Calculated properties

Q: What does PBEsol on HSE06 geometries give for the complex formed by a Ti-on-Al substitution and a Ge-on-Al substitution in AlN (charge +1, spin 1/2, about Cs symmetry, nucleus: N with 3 Al at 1.85 to 1.89 Å and 1 Ti at 2.03 Å, 2.03 Å from the atom with the most spin)?
A: The isotropic ¹⁴N hyperfine coupling a is -1.54 MHz, the axial ¹⁴N hyperfine coupling b (A∥ = a + 2b) is 1.56 MHz, the quadrupole coupling eQVzz/h of ¹⁴N is 0.40 MHz and the net spin on the atom (in its Voronoi cell) is 0.035 electrons.

Q: What does HSE06 give for the complex formed by the F interstitial and a B-on-Ga substitution in GaN (charge 0, spin 1/2, about Cs symmetry, nucleus: N with 3 Ga at 1.90 to 1.92 Å and 1 F at 2.00 Å, with the most spin)?
A: The isotropic ¹⁴N hyperfine coupling a is 35.6 MHz, the axial ¹⁴N hyperfine coupling b (A∥ = a + 2b) is 40.9 MHz, the quadrupole coupling eQVzz/h of ¹⁴N is 3.99 MHz, the field-gradient asymmetry η is 0.08, the net spin on the atom (in its Voronoi cell) is 0.828 electrons and the net s spin on the atom (in its PAW sphere) is 0.023 electrons.

Task: estimate the r2SCAN on HSE06 geometries result for the complex formed by the H interstitial and a S-on-N substitution in c-BN (charge +1, spin 1/2, about Cs symmetry, nucleus: N with 1 H at 1.03 Å and 3 B at 1.53 to 1.54 Å, 2.37 Å from the atom with the most spin) (remark: this charge is never the stable one; in a test radical the isotropic part was over 25% off the all-electron value).
Answer: isotropic ¹⁴N hyperfine coupling a 53.9 MHz and axial ¹⁴N hyperfine coupling b (A∥ = a + 2b) 10.9 MHz